Calculated properties

DFT-HSE06 gives In2Ga3P3S3 in Pmm2 a theoretical band gap of 2.16 eV.

DFT-r2SCAN predicts that Ba2VN3 in Cmce has a mass density of 5.51 g cm⁻³, an energy relative to the most stable decomposition products of -181 meV per atom and a cohesive energy of the solid of 5.14 eV atom⁻¹.

DFT-r2SCAN gives TlHg4Se5 in R3m an average volume per atom of 30.8 Å3/atom.

DFT-r2SCAN predicts that MnZr27Te26 in P-6m2 has a highest magnetic moment on any atom of 3.83 μB, a net magnetization of 0.00 T, a magnitude of the spin polarization at the Fermi level of 0.00 % and an energy advantage of parallel spin alignment over the best alternative arrangement of -7 meV per magnetic atom.